* zinc-blende gallium arsenide, As(Ga)–V(Ga) center, charge -2, spin 1/2, about Cs symmetry, nucleus: Ga with 4 As at 2.45 to 2.46 Å, 6.11 Å from the atom with the most spin, mean of 2 alike: DD-PBE0 on HSE06 geometries (remark: the isotropic part lacks core polarization) gallium-69 contact hyperfine constant 60.8 MHz, Ga-69 dipolar hyperfine constant A_dip (A∥ = A_iso + 2A_dip) 1.55 MHz
* β-Ga2O3 in C2/m, Li on Ga's site next to interstitial Li, charge 0, spin 1/2, on the Ga site with 4 O at a mean 1.84 Å, about C1 symmetry, nucleus: Ga with 4 O at 1.82 to 1.86 Å, 3.31 Å from the atom with the most spin: r2SCAN on HSE06 geometries (remark: a lower, rearranged state exists) ⁶⁹Ga quadrupole coupling constant 16.0 MHz, ∫(ρ↑ − ρ↓) dV over the atom's Voronoi cell -0.002 electrons
* intermediate in the aqueous cleavage of the Si-C bond of SiF3-CH2SiH3 (a cluster model of SiC or SiCO) by two HF, 3 further explicit waters, etchant at 1 mol/L, its parts already together, associative path; at this point: adduct: ωB97M-V/SMD//B3LYP-D4 Wiberg bond order between the central Si and the leaving C 0.78, net atomic charge of the silicon centre from intrinsic atomic orbitals 1.94 e, q_IAO(leaving C) -1.13 e
* amorphous indium gallium zinc oxide with an atomic ratio of In:Ga:Zn = 3:1:1, O atom (bonded to 2 In, 1 Ga and 1 Zn; 3.04 Å from the defect) at an O vacancy holding one H (charge -1; as H on metal; the missing O was bonded to 2 In and 2 Zn; nearest metals Zn at 1.7 Å, Zn at 1.9 Å, In at 2.4 Å, Zn at 2.5 Å and Ga at 3.2 Å): r²SCAN (remark: such values missed their lab check; a learned potential made the glass; it may ionize in a larger cell; metals trap two of the electrons, and in HSE06 such forms are almost never as stable as charge +1; includes a lasting rearrangement of the glass) ¹⁷O C_Q 1.92 MHz, η_Q 0.83
* C-doped AlAs (F-43m, 3.4×10²⁰ cm⁻³, 1.56% of Al sites substituted), periodically repeated neutral dopants, lattice constants fixed at the undoped r2SCAN values, no SOC: r²SCAN (remark: not checked against measurements) CB group velocity divided by that of the pristine host, corrected for supercell folding and taken at the level one electron per impurity atom would reach 0.87, unfolded conduction-band spectral weight at the Fermi level expected for one electron per dopant 82 %, C character of the conduction band at the Fermi level corresponding to one electron per dopant 7.6 %, host CB weight on the substitution site before doping (at E_F for one electron per dopant) 0.9 %
* cubic yttrium oxide in Ia-3, N(O)–N(O) center, charge +3, spin 1/2, about C1 symmetry, nucleus: Y with 4 O at 2.15 to 2.19 Å and 2 N at 2.42 Å, 2.42 Å from the atom with the most spin: r2SCAN on HSE06 geometries ∫(ρ↑ − ρ↓) dV over the atom's Voronoi cell 0.046 electrons
* amorphous HfO2 on amorphous InGa3Zn2O8, O atom (bonded to 3 Hf at 2.10 to 2.12 Å; 1.7 Å into the amorphous HfO2 from the interface) in a stack: PBEsol ΔSCF on HSE06 geometries (remark: atoms' shifts narrowly missed their lab check; one small model of the interface) O 1s CLS vs. mean BE inside a-HfO2 0.33 eV, initial-state shift ΔE_B of the O 1s level relative to its mean in the interior of the amorphous HfO2 0.35 eV, O 1s final-state shift vs. the mean BE inside the a-HfO2 layer -0.02 eV
* Ni3Si in Pm-3m, dissolved Mn, rich limits set by the pure elements or spontaneous vacancies, ignoring other compounds: r²SCAN (remark: this method missed its lab check; this route is in doubt) activation energy for Ni-vacancy-mediated diffusion at equilibrium under Ni-rich conditions, referenced to the most stable site 3.11 eV, activation energy for Ni-vacancy-mediated diffusion at equilibrium under Si-rich conditions, referenced to the most stable site 2.08 eV